Cd4ZnSSe4 (#160), (11-20) surface, 8.4 Å film | mBEEF | ionisation energy: 6.22 eV
4H-silver iodide, 2D slab, 3 layers | HISS | ionisation energy: 6.71 eV